Relaxed structures from a DFT study of interstitial Mn at the 90° Shockley partial in Si (Fd-3m)

They can include metastable forms and reference structures, such as a clean host or a free molecule. Learned potentials proposed many of the starting structures, and made any amorphous part.

The defect in the dipole's cell (MnSi576, charge +2, net moment 5 μB), relaxed in r2SCAN:
577
Lattice="18.8433 -18.9121 -0.0004 21.0148 18.9121 -0.0003 0 0 15.3992" pbc="T T T"
Si 23.083 -12.992 0.045
Si 18.674 -12.201 0.042
Si 25.255 -12.159 0.035
Si 11.934 -9.844 0.034
Si 14.173 -9.045 0.001
Si 9.709 -5.782 0.048
Si 30.725 5.802 0.043
Si 28.499 9.866 0.031
Si 15.169 12.169 0.035
Si 21.753 12.216 0.043
Si 17.341 13.003 0.044
Si 23.967 13.004 0.048
Si 21.008 -16.151 0.106
Si 16.559 -15.347 0.098
Si 16.459 -12.988 0.051
Si 7.478 -6.647 0.053
Si 9.696 -3.367 0.069
Si 31.78 -2.889 0.126
Si 5.068 -2.745 0.112
Si 35.363 2.757 0.112
Si 8.646 2.898 0.128
Si 30.756 3.388 0.068
Si 4.341 3.568 0.104
Si 32.957 6.67 0.055
Si 17.244 15.355 0.103
Si 23.871 15.364 0.097
Si 19.42 16.163 0.106
Si 37.948 -0.392 0.199
Si 2.481 0.404 0.199
Si 4.739 -0.39 0.265
Si 35.691 0.402 0.264
Si 31.343 -0.61 0.53
Si 9.089 0.621 0.534
Si 29.074 -0.626 1.414
Si 11.359 0.63 1.422
Si 15.737 -0.397 1.685
Si 22.401 -0.396 1.74
Si 18 0.391 1.744
Si 24.669 0.379 1.687
Si 27.318 3.45 1.744
Si 26.369 -5.928 1.838
Si 26.433 -3.589 1.796
Si 13.146 -3.472 1.822
Si 19.894 -3.546 1.821
Si 28.648 -2.905 1.783
Si 15.447 -2.743 1.815
Si 22.132 -2.746 1.809
Si 18.27 2.74 1.808
Si 24.951 2.727 1.784
Si 11.774 2.911 1.781
Si 13.989 3.598 1.797
Si 20.504 3.558 1.801
Si 14.05 5.936 1.838
Si 15.296 -9.837 1.931
Si 21.947 -9.845 1.916
Si 28.519 -9.797 1.861
Si 17.528 -9.055 1.917
Si 24.143 -9.039 1.904
Si 30.739 -6.787 1.856
Si 17.558 -6.693 1.873
Si 24.164 -6.696 1.861
Si 13.087 -5.852 1.879
Si 19.791 -5.905 1.863
Si 20.619 5.915 1.863
Si 27.358 5.887 1.851
Si 16.255 6.706 1.86
Si 22.854 6.708 1.853
Si 9.685 6.799 1.857
Si 16.278 9.049 1.904
Si 22.891 9.073 1.919
Si 11.903 9.809 1.861
Si 18.473 9.858 1.915
Si 25.119 9.861 1.912
Si 17.697 -16.142 2.03
Si 19.894 -15.348 2.023
Si 13.098 -13.015 1.984
Si 19.787 -12.993 1.973
Si 15.324 -12.207 1.97
Si 21.985 -12.199 1.963
Si 10.822 -9.019 1.961
Si 10.829 -6.615 1.961
Si 32.917 -5.982 1.965
Si 6.321 -5.88 1.983
Si 32.861 -3.651 2.039
Si 6.246 -3.507 2.024
Si 34.989 -2.759 2.038
Si 8.467 -2.645 2.031
Si 31.97 2.652 2.032
Si 5.438 2.769 2.039
Si 34.189 3.526 2.025
Si 7.567 3.661 2.04
Si 7.507 5.992 1.966
Si 29.62 6.639 1.967
Si 29.615 9.046 1.956
Si 18.44 12.211 1.963
Si 25.107 12.234 1.97
Si 20.637 13.006 1.972
Si 20.534 15.362 2.023
Si 22.731 16.155 2.03
Si 1.411 -0.398 2.118
Si 39.017 0.411 2.117
Si 34.628 -0.413 2.213
Si 5.805 0.423 2.214
Si 8.085 -0.309 2.394
Si 32.347 0.317 2.392
Si 12.371 -0.302 3.416
Si 28.043 0.294 3.406
Si 25.753 -0.41 3.583
Si 14.666 0.406 3.587
Si 29.654 -3.749 3.733
Si 16.545 -3.542 3.746
Si 23.198 -3.535 3.738
Si 18.807 -2.76 3.743
Si 25.422 -2.753 3.714
Si 12.026 -2.644 3.74
Si 19.064 -0.41 3.678
Si 21.324 0.378 3.676
Si 28.427 2.632 3.738
Si 14.992 2.749 3.714
Si 21.519 2.732 3.742
Si 17.214 3.542 3.738
Si 23.777 3.519 3.742
Si 10.772 3.759 3.732
Si 18.639 -9.842 3.848
Si 25.225 -9.825 3.834
Si 20.854 -9.05 3.836
Si 27.421 -9.05 3.788
Si 14.198 -6.666 3.809
Si 20.883 -6.692 3.793
Si 27.425 -6.73 3.767
Si 29.644 -6.054 3.769
Si 16.452 -5.904 3.794
Si 23.098 -5.892 3.781
Mn 26.143 4.292 3.759
Si 17.318 5.898 3.781
Si 23.94 5.934 3.792
Si 10.778 6.064 3.77
Si 12.997 6.741 3.768
Si 19.531 6.706 3.792
Si 26.235 6.772 3.812
Si 13 9.061 3.788
Si 19.565 9.064 3.835
Si 15.196 9.836 3.834
Si 21.778 9.858 3.847
Si 16.56 -15.347 3.947
Si 16.459 -12.988 3.901
Si 23.083 -12.992 3.895
Si 18.674 -12.201 3.892
Si 25.255 -12.159 3.885
Si 11.934 -9.843 3.886
Si 14.174 -9.046 3.852
Si 7.479 -6.637 3.905
Si 9.712 -5.78 3.899
Si 9.696 -3.365 3.92
Si 30.751 3.392 3.923
Si 30.735 5.802 3.9
Si 32.964 6.671 3.904
Si 26.256 9.149 3.853
Si 28.518 9.875 3.886
Si 15.169 12.17 3.885
Si 21.752 12.218 3.892
Si 17.341 13.003 3.894
Si 23.966 13.004 3.902
Si 23.871 15.364 3.947
Si 21.008 -16.151 3.956
Si 31.78 -2.89 3.977
Si 5.068 -2.745 3.962
Si 37.948 -0.392 4.049
Si 2.481 0.404 4.049
Si 35.365 2.757 3.962
Si 8.646 2.898 3.977
Si 4.34 3.568 3.954
Si 17.244 15.355 3.953
Si 19.42 16.163 3.956
Si 4.739 -0.39 4.115
Si 35.691 0.402 4.114
Si 31.343 -0.61 4.381
Si 9.089 0.62 4.384
Si 29.072 -0.62 5.265
Si 11.359 0.63 5.272
Si 15.737 -0.397 5.537
Si 24.669 0.383 5.526
Si 26.433 -3.588 5.649
Si 28.647 -2.902 5.63
Si 22.402 -0.396 5.601
Si 18 0.391 5.6
Si 11.774 2.911 5.631
Si 13.989 3.598 5.648
Si 28.519 -9.797 5.711
Si 30.739 -6.787 5.706
Si 17.558 -6.692 5.724
Si 24.164 -6.695 5.711
Si 13.087 -5.852 5.73
Si 19.791 -5.904 5.713
Si 26.37 -5.927 5.688
Si 13.147 -3.472 5.673
Si 19.894 -3.546 5.672
Si 15.447 -2.743 5.666
Si 22.132 -2.745 5.66
Si 18.27 2.741 5.661
Si 24.951 2.727 5.691
Si 20.504 3.558 5.691
Si 14.05 5.936 5.688
Si 20.621 5.915 5.711
Si 16.255 6.706 5.711
Si 22.855 6.709 5.742
Si 9.685 6.799 5.707
Si 11.903 9.809 5.711
Si 13.098 -13.015 5.837
Si 19.787 -12.993 5.823
Si 15.324 -12.207 5.821
Si 21.985 -12.199 5.813
Si 15.296 -9.837 5.781
Si 21.947 -9.845 5.766
Si 17.528 -9.055 5.767
Si 10.823 -9.019 5.812
Si 24.143 -9.039 5.754
Si 10.829 -6.614 5.813
Si 32.917 -5.982 5.815
Si 6.321 -5.879 5.838
Si 27.321 3.447 5.754
Si 27.358 5.886 5.756
Si 7.507 5.993 5.816
Si 29.621 6.639 5.811
Si 16.278 9.05 5.754
Si 29.615 9.046 5.818
Si 22.891 9.074 5.766
Si 18.473 9.858 5.767
Si 25.119 9.863 5.801
Si 18.44 12.211 5.813
Si 25.106 12.236 5.823
Si 20.637 13.007 5.824
Si 17.697 -16.142 5.88
Si 19.894 -15.348 5.873
Si 32.861 -3.651 5.89
Si 6.246 -3.507 5.875
Si 34.989 -2.759 5.888
Si 8.467 -2.645 5.881
Si 31.972 2.653 5.885
Si 5.438 2.77 5.889
Si 34.191 3.527 5.873
Si 7.567 3.661 5.89
Si 20.535 15.362 5.873
Si 22.731 16.155 5.88
Si 1.411 -0.397 5.968
Si 39.018 0.411 5.967
Si 34.626 -0.413 6.063
Si 5.805 0.423 6.064
Si 8.086 -0.308 6.244
Si 32.345 0.316 6.243
Si 12.371 -0.303 7.266
Si 28.048 0.294 7.261
Si 25.749 -0.397 7.438
Si 14.665 0.406 7.437
Si 19.076 -0.403 7.53
Si 21.332 0.403 7.532
Si 27.422 -9.05 7.638
Si 20.884 -6.692 7.643
Si 27.425 -6.729 7.618
Si 29.644 -6.052 7.618
Si 16.453 -5.902 7.644
Si 23.098 -5.89 7.631
Si 29.653 -3.746 7.581
Si 16.549 -3.54 7.597
Si 23.2 -3.533 7.59
Si 18.811 -2.754 7.593
Si 25.421 -2.743 7.562
Si 12.025 -2.644 7.59
Si 14.993 2.749 7.564
Si 21.601 2.753 7.598
Si 17.214 3.542 7.592
Si 23.859 3.559 7.612
Si 10.773 3.759 7.582
Si 17.32 5.897 7.63
Si 10.778 6.064 7.62
Si 12.997 6.741 7.618
Si 19.534 6.705 7.646
Si 13 9.061 7.638
Si 23.083 -12.991 7.745
Si 18.674 -12.201 7.742
Si 25.256 -12.158 7.735
Si 11.934 -9.844 7.737
Si 18.639 -9.842 7.698
Si 25.225 -9.825 7.684
Si 14.173 -9.045 7.702
Si 20.854 -9.05 7.686
Si 14.199 -6.665 7.659
Si 28.445 2.619 7.66
Si 23.966 5.918 7.654
Si 26.215 6.685 7.674
Si 19.567 9.063 7.686
Si 26.261 9.069 7.707
Si 15.197 9.836 7.684
Si 21.781 9.856 7.701
Si 28.499 9.867 7.74
Si 15.169 12.169 7.734
Si 21.753 12.216 7.741
Si 17.341 13.003 7.745
Si 21.008 -16.151 7.806
Si 16.56 -15.347 7.796
Si 16.459 -12.988 7.752
Si 7.478 -6.646 7.757
Si 9.709 -5.782 7.75
Si 9.696 -3.367 7.77
Si 31.78 -2.887 7.827
Si 5.068 -2.745 7.813
Si 35.364 2.757 7.812
Si 8.647 2.898 7.828
Si 30.761 3.39 7.776
Si 4.341 3.569 7.804
Si 30.727 5.803 7.757
Si 32.959 6.67 7.755
Si 23.967 13.005 7.756
Si 17.244 15.355 7.803
Si 23.871 15.365 7.798
Si 19.42 16.163 7.806
Si 37.948 -0.392 7.898
Si 2.481 0.404 7.899
Si 4.739 -0.389 7.965
Si 35.691 0.402 7.964
Si 31.339 -0.609 8.233
Si 9.089 0.621 8.234
Si 29.069 -0.623 9.123
Si 11.359 0.63 9.122
Si 15.74 -0.396 9.386
Si 22.41 -0.391 9.448
Si 18.002 0.394 9.448
Si 24.671 0.401 9.387
Si 26.369 -5.925 9.537
Si 26.431 -3.585 9.497
Si 13.148 -3.471 9.523
Si 19.897 -3.544 9.522
Si 28.646 -2.904 9.48
Si 15.448 -2.741 9.515
Si 22.133 -2.74 9.51
Si 18.281 2.742 9.51
Si 24.972 2.743 9.52
Si 11.775 2.911 9.481
Si 27.267 3.49 9.539
Si 13.989 3.598 9.498
Si 20.516 3.553 9.525
Si 14.052 5.936 9.538
Si 15.297 -9.836 9.631
Si 21.947 -9.844 9.616
Si 28.519 -9.796 9.561
Si 17.528 -9.054 9.617
Si 24.143 -9.039 9.604
Si 30.738 -6.786 9.555
Si 17.559 -6.692 9.574
Si 24.164 -6.695 9.561
Si 13.087 -5.851 9.579
Si 19.792 -5.902 9.563
Si 20.626 5.911 9.563
Si 27.348 5.868 9.585
Si 16.257 6.706 9.561
Si 22.855 6.708 9.581
Si 9.685 6.799 9.557
Si 16.279 9.049 9.603
Si 22.897 9.07 9.618
Si 11.903 9.809 9.56
Si 18.474 9.857 9.617
Si 25.127 9.853 9.635
Si 17.697 -16.142 9.729
Si 19.894 -15.348 9.723
Si 13.097 -13.014 9.687
Si 19.787 -12.993 9.673
Si 15.323 -12.206 9.67
Si 21.985 -12.198 9.663
Si 10.82 -9.019 9.662
Si 10.829 -6.615 9.663
Si 32.917 -5.982 9.664
Si 6.319 -5.881 9.686
Si 32.861 -3.651 9.739
Si 6.246 -3.509 9.724
Si 34.989 -2.759 9.738
Si 8.467 -2.645 9.731
Si 31.974 2.656 9.741
Si 5.438 2.77 9.739
Si 34.191 3.528 9.724
Si 7.567 3.662 9.74
Si 7.507 5.993 9.666
Si 29.603 6.638 9.666
Si 29.615 9.042 9.664
Si 18.441 12.211 9.663
Si 25.108 12.225 9.671
Si 20.638 13.006 9.673
Si 20.535 15.361 9.723
Si 22.732 16.155 9.731
Si 1.411 -0.398 9.818
Si 39.018 0.411 9.817
Si 34.626 -0.413 9.912
Si 5.805 0.423 9.914
Si 8.085 -0.309 10.094
Si 32.346 0.318 10.092
Si 12.372 -0.303 11.116
Si 28.046 0.31 11.113
Si 25.753 -0.4 11.284
Si 14.666 0.406 11.286
Si 29.653 -3.749 11.43
Si 16.55 -3.539 11.446
Si 23.201 -3.533 11.438
Si 18.811 -2.753 11.442
Si 25.422 -2.743 11.414
Si 12.025 -2.644 11.439
Si 19.078 -0.402 11.377
Si 21.333 0.407 11.377
Si 28.41 2.649 11.44
Si 14.995 2.749 11.414
Si 21.605 2.757 11.441
Si 17.217 3.541 11.438
Si 23.863 3.552 11.444
Si 10.773 3.759 11.432
Si 18.639 -9.841 11.547
Si 25.225 -9.825 11.533
Si 20.854 -9.05 11.535
Si 27.421 -9.048 11.487
Si 14.199 -6.665 11.508
Si 20.884 -6.691 11.492
Si 27.424 -6.728 11.467
Si 29.644 -6.054 11.468
Si 16.453 -5.902 11.493
Si 23.098 -5.889 11.481
Si 17.32 5.897 11.48
Si 23.971 5.913 11.492
Si 10.779 6.064 11.469
Si 12.998 6.742 11.467
Si 19.533 6.703 11.492
Si 26.222 6.684 11.508
Si 13 9.062 11.487
Si 19.569 9.061 11.535
Si 15.197 9.836 11.533
Si 21.782 9.857 11.547
Si 16.561 -15.347 11.647
Si 16.458 -12.988 11.601
Si 23.083 -12.991 11.594
Si 18.673 -12.201 11.592
Si 25.256 -12.158 11.584
Si 11.934 -9.844 11.585
Si 14.173 -9.045 11.551
Si 7.478 -6.649 11.605
Si 9.708 -5.782 11.599
Si 9.696 -3.367 11.619
Si 30.736 3.385 11.62
Si 30.726 5.8 11.599
Si 32.955 6.67 11.604
Si 26.259 9.064 11.551
Si 28.497 9.865 11.585
Si 15.169 12.169 11.584
Si 21.753 12.216 11.592
Si 17.341 13.003 11.594
Si 23.969 13.001 11.601
Si 23.872 15.362 11.647
Si 21.007 -16.151 11.656
Si 31.78 -2.889 11.676
Si 5.068 -2.745 11.662
Si 37.948 -0.393 11.748
Si 2.482 0.404 11.749
Si 35.366 2.757 11.662
Si 8.647 2.898 11.677
Si 4.34 3.569 11.653
Si 17.244 15.355 11.653
Si 19.42 16.162 11.656
Si 4.739 -0.39 11.815
Si 35.691 0.402 11.814
Si 31.341 -0.611 12.081
Si 9.089 0.621 12.084
Si 29.07 -0.628 12.959
Si 11.359 0.63 12.971
Si 15.74 -0.396 13.235
Si 24.67 0.4 13.23
Si 26.431 -3.587 13.346
Si 28.647 -2.906 13.33
Si 22.409 -0.392 13.292
Si 18.002 0.394 13.295
Si 11.775 2.911 13.331
Si 13.989 3.598 13.346
Si 28.519 -9.797 13.41
Si 30.738 -6.787 13.405
Si 17.559 -6.692 13.423
Si 24.163 -6.695 13.41
Si 13.087 -5.852 13.428
Si 19.792 -5.903 13.412
Si 26.369 -5.926 13.388
Si 13.148 -3.471 13.372
Si 19.897 -3.544 13.37
Si 15.448 -2.741 13.364
Si 22.133 -2.74 13.358
Si 18.281 2.742 13.359
Si 24.972 2.743 13.356
Si 27.266 3.49 13.356
Si 20.516 3.552 13.366
Si 14.051 5.936 13.388
Si 20.626 5.911 13.411
Si 27.348 5.868 13.422
Si 16.257 6.705 13.41
Si 22.855 6.708 13.414
Si 9.685 6.799 13.406
Si 11.902 9.809 13.411
Si 13.096 -13.014 13.534
Si 19.787 -12.993 13.522
Si 15.322 -12.206 13.521
Si 21.985 -12.199 13.513
Si 15.296 -9.836 13.48
Si 21.947 -9.845 13.465
Si 17.528 -9.054 13.467
Si 10.819 -9.019 13.51
Si 24.143 -9.039 13.453
Si 10.829 -6.615 13.511
Si 32.917 -5.982 13.514
Si 6.319 -5.881 13.534
Si 7.507 5.993 13.515
Si 29.602 6.637 13.509
Si 16.279 9.049 13.453
Si 29.615 9.041 13.508
Si 22.896 9.07 13.465
Si 18.474 9.857 13.464
Si 25.127 9.853 13.477
Si 18.441 12.211 13.513
Si 25.108 12.224 13.52
Si 20.638 13.005 13.522
Si 17.697 -16.142 13.58
Si 19.894 -15.348 13.573
Si 32.86 -3.651 13.588
Si 6.246 -3.509 13.573
Si 34.989 -2.759 13.588
Si 8.467 -2.645 13.58
Si 31.972 2.656 13.574
Si 5.438 2.77 13.589
Si 34.19 3.527 13.573
Si 7.567 3.661 13.59
Si 20.535 15.361 13.573
Si 22.732 16.154 13.579
Si 1.411 -0.398 13.667
Si 39.018 0.411 13.667
Si 34.626 -0.413 13.762
Si 5.805 0.423 13.763
Si 8.086 -0.309 13.943
Si 32.346 0.32 13.94
Si 12.371 -0.303 14.965
Si 28.046 0.285 14.957
Si 25.748 -0.402 15.127
Si 14.665 0.406 15.135
Si 19.075 -0.404 15.225
Si 21.331 0.403 15.222
Si 28.446 2.624 15.22
Si 27.421 -9.05 15.337
Si 20.883 -6.692 15.342
Si 27.425 -6.73 15.316
Si 29.644 -6.054 15.319
Si 16.453 -5.902 15.343
Si 23.098 -5.891 15.33
Si 29.653 -3.748 15.281
Si 16.549 -3.54 15.295
Si 23.199 -3.534 15.286
Si 18.81 -2.755 15.291
Si 25.421 -2.746 15.264
Si 12.025 -2.645 15.289
Si 14.992 2.749 15.263
Si 21.601 2.752 15.285
Si 17.214 3.541 15.283
Si 23.858 3.559 15.276
Si 10.773 3.759 15.281
Si 17.32 5.897 15.331
Si 23.965 5.917 15.331
Si 10.778 6.064 15.319
Si 12.997 6.741 15.317
Si 19.533 6.705 15.338
Si 26.214 6.685 15.341
Si 13 9.061 15.337
Si 18.639 -9.842 15.397
Si 25.225 -9.825 15.383
Si 20.854 -9.05 15.385
Si 14.198 -6.665 15.358
Si 19.566 9.062 15.384
Si 26.261 9.067 15.396
Si 15.196 9.836 15.383
Si 21.781 9.855 15.393
